PET-OMat-S (machine-learned potential) gives CoAlNi₂ [R3m] an enthalpy of formation of -0.11 eV atom⁻¹.
DFT (PBEsol) predicts that ordered Zr₀.₅Ti₂.₅N₂O₃ [Cm] (remark: doubtful: it includes the strain energy of another functional's geometry) has an enthalpy of formation of -2.47 eV atom⁻¹.
DFT (PBEsol) gives SnBi₂S₂Te₂ [I-4m2] (remark: doubtful: it includes the strain energy of another functional's geometry) an enthalpy of formation of -0.14 eV atom⁻¹.
PET-OMat-S (machine-learned potential) predicts that In₃AsSb₂ [I-4m2] has an enthalpy of formation of -0.14 eV atom⁻¹.
PET-OMat-S (machine-learned potential) predicts that Cd6SSe4Te [P3m1] has an enthalpy of formation of -0.59 eV atom⁻¹.
MACE-MPA-0 (machine-learned potential) gives Pb₂ScNbO₆ [P4/mmm] an enthalpy of formation of -2.37 eV atom⁻¹.
DFT (LDA) gives TaVO₅ [Pmc2₁] (remark: doubtful: it includes the strain energy of another functional's geometry) an enthalpy of formation of -2.98 eV atom⁻¹.
DFT (LDA) predicts that GaBAsSb [R3m] has an enthalpy of formation of 0.24 eV atom⁻¹.
RPBE predicts that zincblende LiBr has an enthalpy of formation of -1.59 eV atom⁻¹. When LiBr (Fm-3m) is measured, the formation enthalpy is -350.2 kJ/mol (298 K).
PBE+U gives EuNi2Bi2 [P4/nmm] an enthalpy of formation of -0.30 eV atom⁻¹.
DFT (PBE) gives Na₂Se [P6₃/mmc] an enthalpy of formation of -0.98 eV atom⁻¹. Experiment gives Na2Se (cubic, Fm-3m) a formation enthalpy of -343 kJ/mol (298 K).
rev-vdW-DF2 gives N₂PCl [P3m1] an enthalpy of formation of 0.66 eV atom⁻¹.